Computed values

With r²SCAN, we obtain for Y2HfP3 (P-3m1, No. 164) an E_form of -1.7 eV/atom.

With r²SCAN, we obtain for Ta3Nb2In (C2/m) an E_form of 0.0 eV/atom.

Calculations on ScPdAgAu (I-4m2, No. 119) with r²SCAN yield an E_form of -0.6 eV/atom.

Calculations on TiVMnFe (P4mm, No. 99) with r²SCAN yield an E_form of -0.2 eV/atom.

With r²SCAN, we obtain for La5Ag (Cm, No. 8) an E_form of -0.1 eV/atom.

With r²SCAN+rVV10, we obtain for RbFeCrTe3 (P21/m, No. 11) an E_form of -0.6 eV/atom.

With r²SCAN+rVV10, we obtain for Cs2LiTlCl6 (Fm-3m) an E_form of -1.8 eV/atom.

Calculations on Sc2HfGa (P4/mmm, No. 123) with r²SCAN yield an E_form of -0.3 eV/atom.

Calculations on TlCuInF6 (Imma, No. 74) with r²SCAN yield an E_form of -2.3 eV/atom.

Calculations on LaYCl6 (R-3, No. 148) with r²SCAN+rVV10 yield an E_form of -2.7 eV/atom.

Calculations on Li6Mg3Tl (P21/m, No. 11) with r²SCAN yield an E_form of -0.1 eV/atom.

Calculations on CsBiVI6 (P312, No. 149) with r²SCAN+U+rVV10 yield an E_form of -0.8 eV/atom.

Calculations on Rb2CeI4Cl2 (C2/m, No. 12) with r²SCAN+rVV10 yield an E_form of -1.8 eV/atom.

Calculations on YSbAs2 (Pm) with r²SCAN+rVV10 yield an E_form of -0.8 eV/atom.

With r²SCAN+U+rVV10, we obtain for Rb6MnCl8 (Fm-3m, No. 225) an E_form of -2.1 eV/atom.

Calculations on Ba3Rh4Si16 (I4/mmm, No. 139) with r²SCAN yield an E_form of -0.4 eV/atom.

With r²SCAN, we obtain for Sc8Sb3PTe4 (R-3m, No. 166) an E_form of -1.3 eV/atom.

Calculations on BaTa12S16 (Cm, No. 8) with r²SCAN yield an E_form of -1.2 eV/atom.

Calculations on SiBCNH3Cl5 (P21/m) with r²SCAN+rVV10 yield an E_form of -0.9 eV/atom.

With r²SCAN, we obtain for Rh4Sn3Sb (Pm, No. 6) an E_form of -0.5 eV/atom.

Calculations on BaPoO3 (P21/m) with r²SCAN yield an E_form of -1.9 eV/atom.

Calculations on Ag7Zn (Fm-3m) with r²SCAN yield an E_form of 0.0 eV/atom.

Calculations on Mg2In3Ga (Pmm2, No. 25) with r²SCAN yield an E_form of -0.1 eV/atom.

With r²SCAN, we obtain for Pt2AuIn4 (R-3m, No. 166) an E_form of -0.5 eV/atom.